Formula & Space group & Method & Mean density of states in a window of roughly ±0.4 eV centred on E_F [states/eV per atom] \\
\hline
Y2ZnGa3 intermetallic & No. 156 & r2SCAN & 0.444 \\